DFT results

Crystal & Functional & Calculated density [g cm⁻³] & Decomposition energy ΔEd (compound minus competing phases) [meV/atom] & Atomization energy per atom [eV/atom] & expt. \\
\hline
zinc-blende boron arsenide & r2SCAN+rVV10 & 5.23 & 7 & 4.80 & density = 5.22 g/cm³ (zincblende, 300 K) \\